According to DFT (PBEsol), ScBi2FeO6 in R3 (+1.2% uniaxial strain along [0001]) (remark: doubtful) has an electron effective mass m* of 3.40 m0.
At the PBE+D3(BJ) level, CsCdF2I in Pmmm ((001) plane strained biaxially by +1%) shows a hole conductivity effective mass (directional harmonic mean) of 0.711 m0, a strain energy of 1.057 meV/atom and an average in-plane stress (σ_xx + σ_yy)/2 (tensile > 0) of 0.616 GPa.
At the GW (G0W0@PBE) level, chloromagnesite (magnesium chloride) ((0001) plane strained biaxially by +2%) shows a calculated minimum direct band gap of 7.846 eV. As measured, unstrained MgCl2 (R-3m) has a band gap of 9.2 eV.
According to PBE+D3(BJ), In3Al2As3Sb2 in R3m has a calculated electronic band gap of 0.00 eV.
According to r2SCAN+D3(BJ), PbFCl-type SrFCl has a calculated electronic band gap of 6.49 eV.
According to PET-OMAD-S (machine-learned potential), AuCu2 in P-3m1 (-1% [0001] uniaxial strain) has a min. optical phonon freq. at Γ (imag. as negative) of 78.15 cm-1.
At the PBE+U level, Rb4Ni3ZnF12 in Im-3m shows a unit cell dimension a of 8.290 angstrom.
At the rev-vdW-DF2 level, Nb2S3Te in P-3m1 (remark: doubtful: it includes the strain energy of another functional's geometry) shows an E_form of -0.99 eV/atom.